DFT results

rhombohedral Sn2K2O3 / r2SCAN / valence-band separation Ev1 − Ev2: 2.17 eV